Calculated properties

r2SCAN on r2SCAN+rVV10 geometries run on isolated slab with 6 metal-atom layers built from bulk ferroelectric Pca21 ZrO2 in the (001) orientation, polar along c, added F⁻/H⁺ ion pairs at 1 per 27 Å² cell, anion on the positive face and cation on the negative (remark: not checked against measurements; rough, as the bare film leaves this phase) finished: adsorption energy ΔE_ads of HF on the bare slab, normalized per pair of surface charges added (negative if stabilizing) = -0.990 eV
r2SCAN on r2SCAN+rVV10 geometries run on isolated slab with 6 metal-atom layers built from bulk ferroelectric Pca21 Hf0.5Zr0.5O2 in the (001) orientation, polar axis c, Hf and Zr in alternate planes, with 1 × (O replaced by NH) on each face per 26 Å² cell, faces named by its polarization as cut (remark: not checked against measurements; the film left that phase as it relaxed, and what it became depends on the search; rough, as the bare film leaves this phase) finished: ΔE per O → NH substitution vs. the bare slab (NH3 in, H2O out, negative if favorable) = 1.165 eV
one-shot HSE06 on r2SCAN+rVV10 orbitals and geometries run on T-phase (P42/nmc) HfO2 (110) film with 6 layers of metal ions and vacuum on both sides, hkl in the 3.6 × 3.6 × 5.2 Å cell setting, 2 NH3/26 Å² adsorbed on each face (remark: not checked against measurements; it may have no barrier to the lower form; the bare film was held to its symmetry; only metastable) finished: reaction energy per NH3 taken up by the bare film (negative if exothermic) = -0.646 eV